Calculated properties

Cu2O (space group Fd-3m) by r2SCAN => magnetic moment 0.00 μ_B/atom